DFT results

ωB97X-D3(BJ) predicts that the vapor-phase conversion of ScHCl2 and SiH4 into ScH2Cl and SiH3Cl by exchange of ligands has a new Sc–H bond length in the first product of 1.81 Å, a first-product Mayer bond order for the newly created Sc–H bond of 0.96, a first product's Hirshfeld charge on scandium of 0.72 e, a length of the newly formed Si–Cl bond in the second product of 2.05 Å, a Mayer bond order of the new Si-Cl bond in the second product of 1.13 and a Hirshfeld charge of the silicon atom in the second product of 0.34 e.
ωB97X-D3(BJ) gives the gas-phase ligand exchange ScH2Cl + BH3 → ScH3 + BH2Cl a new Sc–H bond length in the first product of 1.82 Å, a first-product Mayer bond order for the newly created Sc–H bond of 0.96 and a first product's Hirshfeld charge on scandium of 0.73 e.